First-principles data

Within hybrid DFT (HSE06), YLuHf₄C₃N₃ [P2/m] is found to have a density of states within about 0.4 eV of the Fermi level of 0.119 states/eV per atom.
Zn3STeSe [Cc] was studied in AM05, where its mean electron effective mass equals 0.11 electron masses.
Fe₃Pt₅Co₂ [P2/m] was studied in EAM (force field), where its shear modulus (Hill average) equals 60.78 GPa, its Young's modulus (Hill average) equals 167.1 GPa, its highest zone-centre vibration of the computed cell equals 238.3 cm⁻¹, its Poisson's ratio (Hill average) equals 0.375, its longitudinal speed of sound in a polycrystal equals 4.314 km/s and its transverse speed of sound in a polycrystal equals 1.931 km/s.
A (001) film of Mo (about 8 Å thick, with W for the outermost Mo) was studied in DFT (PBEsol), where its density of states within about 0.2 eV of the Fermi level equals 0.905 states/eV per atom.
Within hybrid DFT (HSE06), In₄Al₄As₅Sb₃ [Cm] is found to have a calculated widest gap near the Fermi level of 0.713 eV and a calculated gap between filled and empty levels of 0.713 eV.
Within hybrid DFT (HSE06), a substitutional niobium impurity at the indium site in Ni3Sn-type Ti₃In (on 1 of 6 sublattice sites) is found to have a substitution energy of 1.10 eV.
A substitutional hydrogen impurity at the oxygen site (next to 1 Au and 2 Mn) in MnAuO₃ [P-1] (on 1 of 18 sublattice sites) was studied in hybrid DFT (HSE06) (remark: not the ground state), where its calculated widest gap near the Fermi level equals 1.772 eV, its calculated gap between filled and empty levels equals 1.772 eV, its net spin moment of the cell equals 25 μB and its largest spin moment on one atom equals 4.210 μB.
Within hybrid DFT (HSE06), a (10-10)-oriented surface of TaMoAs₂ [P-3m1] (d_slab = 8.6 Å) (remark: doubtful: it includes the strain energy of another functional's geometry) is found to have a surface energy of 1.64 J/m².